First-principles data

[SnCl4(H2O)2] + Cl⁻ = [SnCl5(H2O)]⁻ + H2O in water by ωB97M-V/SMD//B3LYP-D4 with 12 explicit outer waters (remark: this method missed its lab check; the method's mean absolute error on like measurements is 1.8 log units) => base-10 logarithm of the binding constant K at 25 °C -3.7, standard reaction free energy ΔG° at 25 °C 20.9 kJ/mol
[Zn(NH3)5]²⁺ + NH3 = [Zn(NH3)6]²⁺ (aqueous) by PBE0-D3(BJ)/SMD//B3LYP-D4 with 12 explicit outer waters (remark: the same calculation in ωB97M-V/SMD missed its lab check; the method's mean absolute error on like measurements is 2.2 log units) => base-10 logarithm of the binding constant K at 25 °C -2.6
complexation reaction [Ru(H2O)6]³⁺ + C3H10N2 = [Ru(C3H10N2)(H2O)4]³⁺ + 2 H2O in water, ligand, in any protonation state: 1,3-diaminopropane by r²SCAN-D4/SMD//B3LYP-D4 with 12 explicit outer waters (remark: the same calculation in ωB97M-V/SMD missed its lab check; the method's mean absolute error on like measurements is 1.9 log units) => base-10 logarithm of the binding constant K at 25 °C 21.0
ligand exchange reaction [Au(H2O)4]³⁺ + C2H4NO2⁻ → [Au(C2H5NO2)(OH)(H2O)2]²⁺ + H2O in water, ligand, in any protonation state: glycinate by ωB97M-V/SMD//B3LYP-D4 with 12 explicit outer waters plus a DLPNO-CCSD(T) correction found without them (remark: the same calculation in ωB97M-V/SMD missed its lab check; the method's mean absolute error on like measurements is 2.3 log units; a structure keeps a stray imaginary mode) => base-10 logarithm of the binding constant K at 25 °C 23.8